With r²SCAN+rVV10, we obtain for Ti2Y2O5S2 (space group #139) a formation enthalpy of -3.24 eV atom⁻¹. Calculations on Sn2Sc7B10 (space group #187) with DFT (PBE) yield a formation enthalpy of -0.77 eV atom⁻¹. Calculations on Ga2FeO4 (space group #11) with r²SCAN+U yield a formation enthalpy of -1.92 eV atom⁻¹. With DFT (PBE), we obtain for MoNbEu2N4 (space group #51) a formation enthalpy of -0.97 eV atom⁻¹. Calculations on uzonite (As4S5) with r²SCAN+D4 yield a formation enthalpy of -0.16 eV atom⁻¹. With r2SCAN meta-GGA, we obtain for AlCoB (space group #129) a formation enthalpy of -0.20 eV atom⁻¹. With r2SCAN meta-GGA, we obtain for V5O3 (space group #139) a formation enthalpy of -1.65 eV atom⁻¹. Calculations on PaYRa2O6 (space group #87) with HSE06 hybrid DFT yield a formation enthalpy of -3.42 eV atom⁻¹. Calculations on PbLa2Sb4 (space group #115) with r²SCAN+rVV10 yield a formation enthalpy of -0.85 eV atom⁻¹. Calculations on ReWB (space group #127) with r2SCAN meta-GGA yield a formation enthalpy of -0.25 eV atom⁻¹. With r2SCAN meta-GGA, we obtain for YB6C2 (space group #65) a formation enthalpy of -0.25 eV atom⁻¹. With r2SCAN meta-GGA, we obtain for NiMg4SiH4 (space group #111) a formation enthalpy of -0.23 eV atom⁻¹. With DFT (PBE), we obtain for ThGeTe (space group I4/mmm) a formation enthalpy of -1.00 eV atom⁻¹. Calculations on Ag2TeSeS2 (space group #9) with HSEsol yield a formation enthalpy of -0.09 eV atom⁻¹. With r2SCAN meta-GGA, we obtain for TlBiOF2 (space group P4/nmm) a formation enthalpy of -1.91 eV atom⁻¹. With r²SCAN+rVV10, we obtain for Li5Ho3(CN2)7 (space group C2/m) a formation enthalpy of -0.87 eV atom⁻¹.